Calculated properties

Nd2Mo4O15 in P-1
functional: HSE
remark: 4f levels left out
calculated energy gap: 4.52 eV

Na₂PtS₂ in Cmc2₁, No. 36
functional: r2SCAN with spin–orbit coupling
valence-band spin splitting: 15 meV
valence-band spin-splitting strength α_v: 0.12 eV Å
spin-orbit-induced spin splitting in the conduction band: 8 meV

Tl₂Cu₂PuSe₄ in C2/m, No. 12
functional: r2SCAN+rVV10
N(E_F): 0.34 per eV per atom

Ca₅Ag₂Sb in I4/mcm, No. 140
functional: r²SCAN
EFG V_zz (Ag): -3.56 ×10²¹ V/m²
quadrupole asymmetry parameter for silver: 0.14
EFG V_zz (Sb): 1.75 ×10²¹ V/m²
quadrupole asymmetry parameter for antimony: 0.00
absolute value of the nuclear quadrupole coupling constant of antimony: 23.0 MHz
highest nuclear quadrupole resonance frequency of antimony: 6.91 MHz

BaPdSeO6 in P312
functional: r2SCAN with spin–orbit coupling
valence-band spin splitting: 92 meV
spin-orbit-induced spin splitting in the conduction band: 24 meV

K₂NaRuF₆ in P2₁/c, No. 14
functional: r2SCAN shifted to the HSE06 gap
calculated absorption onset relative to the band gap: 1.40 eV
direct-transition absorption onset at α = 10 × 10⁴ cm⁻¹: 7.40 eV
direct optical absorption coefficient α at λ = 589 nm: 0.00 per μm
photovoltaic efficiency limit of a 0.5 μm film from direct optical transitions: 0.3 %

La₂Ti₃O₉ in P1̄, No. 2
functional: r²SCAN
elastic stiffness C44: 47.4 GPa
elastic stiffness C55: 21.8 GPa
elastic stiffness C66: 50.7 GPa
elastic stiffness C14: 9.3 GPa
elastic stiffness C15: 9.5 GPa
elastic stiffness C16: -1.3 GPa

Al₃CrO₆ in Pc, No. 7
functional: HSE
calculated smallest direct gap: 5.30 eV

Ru₆ZnSi₅ in Immm, No. 71
functional: HSE
calculated energy gap: 0.00 eV

Zr₄NbRh₃ in P4/mmm, No. 123
functional: r²SCAN
reflectance dip wavelength: 420 nm
reflectivity at the dip: 44 %

CaIn2SnBi2 in Pmc21
functional: r2SCAN+rVV10
volume: 30.1 Å^3/atom

Ba8PdO2 in C2/m
functional: r2SCAN+rVV10
elastic stiffness C46: -0.2 GPa